PET-OMat-S (machine-learned potential) run on Au₃Ag₃Al₂ [#189], (101̄0) face, 18.8 Å thick finished: specific surface energy = 0.96 J/m²
DFT (LDA) run on ZrCuSi2 [P4/nmm], (100) surface, 7.4 Å film (remark: doubtful: it includes the strain energy of another functional's geometry) finished: specific surface energy = 2.20 J/m²